compound  space group  case  method  remark  Fermi contact hyperfine coupling a_iso of ¹⁷O [MHz]  A_dip(¹⁷O) (A∥ = A_iso + 2A_dip) [MHz]  ¹⁷O NQCC [MHz]  N↑ − N↓ in the atom's Voronoi cell [electrons]
monoclinic hafnium dioxide  P21/c  H_i–Ba_Hf complex, charge 0, spin 1/2, about C1 symmetry, nucleus: O with 3 Hf at 2.05 to 2.12 Å, 2.65 Å from the atom with the most spin  PBEsol on HSE06 geometries  this charge is never the stable one  -5.32  -5.94  -0.46  0.037